Simulation summary

| crystal | symmetry | method | result |
|---|---|---|---|
| Zn2(NH2)F3 | P21/m | r2SCAN+rVV10 | self-trapping energy for holes 1.07 eV; STH level depth 2.43 eV |
| TcLiO2F4 | P-42_1m, tetragonal | r2SCAN+rVV10 | self-trapping energy for holes 1.37 eV; STH level depth 2.94 eV |
| Lu8Si4O21 | P1, triclinic | r²SCAN | self-trapping energy for holes 1.34 eV; STH level depth 3.01 eV; depth of the self-trapped hole level on O 3.01 eV |
| BeSiN2 (beryllium silicon nitride) | Pmc2_1, orthorhombic | r²SCAN | self-trapping energy for holes 0.14 eV; STH level depth 0.91 eV |